formula; space group; theory; volume [Å³ per atom]
Ge1 Pa1; P63/mmc, hexagonal; DFT (r2SCAN); 25.5